crystal; space group; case; functional; remark; result
Ir₂RhLa; R3̄m, rhombohedral; -; r²SCAN; -; "field gradient Vzz (Ir) -18.7 ×10²¹ V/m²; field gradient's asymmetry (Ir) 0.19; quadrupole coupling size (Ir) 369 MHz; highest NQR line (Ir) 185 MHz"
itsiite (CaBa₂Si₄B₂O₁₄); -; -; r²SCAN; -; "rms displacement at 298 K (Ba, c) 0.094 Å; rms displacement at 298 K (Ba, perpendicular to c) 0.089 Å; rms displacement at 298 K (Ca, c) 0.077 Å; rms displacement at 298 K (Ca, perpendicular to c) 0.084 Å; rms displacement at 298 K (Si, c) 0.074 Å; rms displacement at 298 K (Si, perpendicular to c) 0.068 Å"
PtSe₂/BiTeCl van der Waals heterostructure; -; -; r²SCAN+rVV10 with HSE06 band edges; "unreliable, as it has next to no gap; this method failed a lab check: barrier for holes"; hole barrier from the lower sheet into the upper -1.281 eV
PbBaF₆; R3̄, rhombohedral; Al at the Pb position, growth conditions giving the lowest defect formation energy; r²SCAN with HSE06 band edges; further charges may be stable; formation energy with Fermi level at valence band top (charge 0) 0.91 eV
Sn₂Ir₂Ba₂B; C2/m, monoclinic; Ir-193 Moessbauer spectrometry; r²SCAN; -; "quadrupole splitting (Ir) 0.72 mm/s; field gradient Vzz (Ir) 4.63 ×10²¹ V/m²; field gradient's asymmetry (Ir) 0.23"
CaCrO₄(100) [I4₁/amd]/CrGeTe₃(0001) [R3̄] junction; -; -; r²SCAN+rVV10 with HSE06 band edges; this method missed its lab check; conduction offset (film less substrate) -0.38 eV
Li4SnOsO6; C2; -; r²SCAN; -; "hole mass (at 9° from the normal to the bc plane) 6.8 m_e; hole mass (along b) 9.3 m_e; hole mass (at 9° from c) 18 m_e"
AlFe₂Y₂; Immm, orthorhombic; -; r²SCAN + spin-orbit coupling; -; "magnetic anisotropy constant 0.16 MJ/m³; magnetic anisotropy energy 0.051 meV per magnetic atom"
BaPdS₂O₈; C2/m, monoclinic; La at the Ba position, growth conditions giving the lowest defect formation energy; r²SCAN with HSE06 band edges; further charges may be stable; "formation energy with Fermi level at valence band top (charge +1) -0.83 eV; formation energy with Fermi level at valence band top (charge 0) 1.25 eV"
α-GeSe; Pnma; N on Se's site, in the growth that favours it most; r²SCAN+rVV10 with HSE06 band edges; -; formation energy with Fermi level at valence band top (charge -1) 2.61 eV
ZnPtIrV; P4mm, tetragonal; -; r²SCAN + spin-orbit coupling; -; "orbital moments (spins along c, Ir) 0.006 μB; orbital moments (spins along a, V) 0.028 μB; orbital moments (spins along a, Ir) 0.031 μB"
FeVSe4; Cm; -; r²SCAN + spin-orbit coupling; -; "orbital moments (spins along [−0.62 0 1], Fe) 0.048 μB; orbital moments (spins along [−0.62 0 1], V) -0.003 μB; orbital moments (spins along [0.39 0 1], Fe) 0.053 μB; orbital moments (spins along [0.39 0 1], V) -0.011 μB"